- tetragonal Au$_4$Ca$_5$Cd (P4/mmm): r²SCAN formation enthalpy -0.73 eV atom⁻¹
- rhombohedral Ru$_3$Se$_4$ (R$\bar{3}$m): PET-OMat-S (machine-learned potential) (remark: doubtful: it includes the strain energy of another functional's geometry) formation enthalpy 0.07 eV atom⁻¹
- Y2Co5P2 (P4/mmm): GGA-PBEsol formation enthalpy -0.61 eV atom⁻¹
- trigonal HfN$_3$NbTa (P3m1): PET-OMat-S (machine-learned potential) formation enthalpy -1.23 eV atom⁻¹
- tetragonal Al$_5$MoRh$_4$ (P4/mmm): LDA (remark: doubtful) formation enthalpy -0.88 eV atom⁻¹
- Rb3KNa2Li2Te4 (Fmm2): r²SCAN formation enthalpy -1.22 eV atom⁻¹
- tetragonal CoNi$_2$Si$_6$ (I4/mmm): MS2 (remark: doubtful: it includes the strain energy of another functional's geometry) formation enthalpy -0.27 eV atom⁻¹
- rhombohedral NOSc$_2$ (R$\bar{3}$m): HSE06 (remark: doubtful: it includes the strain energy of another functional's geometry) formation enthalpy -2.66 eV atom⁻¹
- orthorhombic Co$_4$Ir$_2$TaTi (Pmm2): LDA (remark: doubtful) formation enthalpy -0.44 eV atom⁻¹
- tetragonal Ge$_2$Ti$_5$Zn (I4/mmm): SevenNet-0 (machine-learned potential) formation enthalpy -0.42 eV atom⁻¹
- tetragonal PtV (P4/nmm): AM05 (remark: doubtful: it includes the strain energy of another functional's geometry) formation enthalpy -0.40 eV atom⁻¹
- Al2SnGeSb2Te8 (Pm): LDA (remark: doubtful: it includes the strain energy of another functional's geometry) formation enthalpy -0.21 eV atom⁻¹